| Formula | Space group | Case | Functional | Remark | Result |
|---|---|---|---|---|---|
| chalcopyrite ZnSiP2 | I-42d | - | r²SCAN | - | cell volume per atom 18.9 Å3/atom |
| Cs₄Ag₂PBi | Amm2, No. 38 | - | LDA | - | harmonic average of the effective mass of holes over crystal directions 0.912 mₑ |
| SnBiAs₂ | R3m, No. 160 | - | r²SCAN+rVV10 | - | lowest q = 0 optical phonon frequency ν_opt (minus sign if imaginary) 24.58 cm⁻¹ |
| LaV₂O₆ | C2/m, No. 12 | +1.5% biaxial strain in the (010) plane | vdW-DF2 | - | largest local spin magnetic moment μ_spin 0.506 μ_B; ΔE vs. the undeformed cell 1.379 meV/atom; ⟨σ_∥⟩ (tension positive) 1.069 GPa |
| NaBa₂Sr₂B₃N₆ | Fmmm, No. 69 | - | rev-vdW-DF2 | - | cell volume per atom 16.6 Å3/atom |
| AgCdSbS₄ | C2, No. 5 | C2 order | MACE-MPA-0 (machine-learned potential) | doubtful: it relaxed to a cell whose proportions differ from the given one's by over 8% | cell volume per atom 26.7 Å3/atom |
| InGa₄PAs₄ | R3m, No. 160 | - | LAK | - | calculated band gap 0.95 eV |
| Au₂CuP | P4/mmm, No. 123 | - | PET-MAD-S 1.6 (machine-learned potential) | - | lowest q = 0 optical phonon frequency ν_opt (minus sign if imaginary) 52.28 cm⁻¹ |
| LaAu2CdGa2 | P-3m1 | - | PET-OMat-S (machine-learned potential) | - | Hill shear modulus 27.47 GPa; aggregate Young's modulus Y (VRH) 73.60 GPa; elastic constant C11 134.6 GPa; elastic constant C12 73.41 GPa; elastic constant C13 54.44 GPa; elastic constant C33 84.62 GPa |
| BaCu2Se2 | Pnma | - | GGA-PBEsol | - | photon energy at which the absorption coefficient reaches 10 μm⁻¹ 1.758 eV; power reflection coefficient at 589 nm 36.27 %; refractive index at 589 nm 3.848; imaginary refractive index (589 nm) 0.806; refractive index at 193 nm 2.141; imaginary refractive index (193 nm) 2.169 |
| In₆Se₅S | P3m1, No. 156 | - | LDA | doubtful: the gap is so narrow that the bands may be inverted | harmonic average of the effective mass of holes over crystal directions 0.082 mₑ |
| BaPdSn₂ | Cmcm, No. 63 | - | PET-MAD-S 1.6 (machine-learned potential) | without LO-TO splitting | maximum zone-center phonon frequency (no LO-TO splitting) 166 cm⁻¹ |
| Hf₂CoGe | P2₁/m, No. 11 | - | GGA-PBEsol | - | lowest q = 0 optical phonon frequency ν_opt (minus sign if imaginary) 84.43 cm⁻¹ |
| Au₃Mg₄ | I4/mmm, No. 139 | - | EAM (force field) | doubtful: it relaxed to a cell whose proportions differ from the given one's by over 8%; without LO-TO splitting | maximum zone-center phonon frequency (no LO-TO splitting) 326 cm⁻¹ |
| URuB₄ | Cmmm, No. 65 | +1% uniaxial strain along [001] | r²SCAN | - | cell volume per atom 10.1 Å3/atom |
| Sr4Pd3Sn | Pmm2 | - | GGA-PBEsol | - | ΔE_f -0.55 eV per atom |
| NaBa₄Ta₃O₁₂ | Im3̄m, No. 229 | +4.5% shear strain between [110] and [001] | HSE06 | - | calculated E_g^dir 4.490 eV; ΔE vs. the undeformed cell 7.401 meV/atom; shear stress component 3.725 GPa |
| ZrSPo | Pnma | +1% uniaxial strain along [100] | vdW-DF2 | - | cell volume per atom 32.1 Å3/atom |
| CrRh₆Sn | P4/mmm, No. 123 | - | r²SCAN | - | magnetization M 0.14 μB per atom |
| 3R-tantalum(IV) sulfide | - | +0.5% uniaxial strain along [1-100] | vdW-DF-C09 | - | average DOS within approximately ±0.2 eV of the Fermi level 0.788 states/eV per atom; average v_F 2.591 10⁵ m/s |
| Ta₃VC₄ | Pm3̄m, No. 221 | +1.6% uniaxial strain along [001] | PET-OMat-S (machine-learned potential) | - | ΔE vs. the undeformed cell 4.607 meV/atom; uniaxial stress (tension positive) 8.375 GPa |
| KMgCuS₂ | P2/c, No. 13 | - | GGA-PBEsol | - | cell volume per atom 23.0 Å3/atom |
| ordered WTe₁.₇₅S₀.₂₅ | Pm, No. 6 | +0.75% biaxial strain in the (001) plane | r²SCAN+D3(BJ) | - | cell volume per atom 25.3 Å3/atom |
| LaLiCdAs₂ | P3m1, No. 156 | - | r²SCAN | - | ρ_calc 5.636 g/cm^3; ⟨d_NN⟩ 2.763 Å; lattice parameter along the a axis 4.410 Å; unit cell dimension c 7.139 Å; average nearest-neighbor distance at the 3-coordinate Li site 2.700 Å |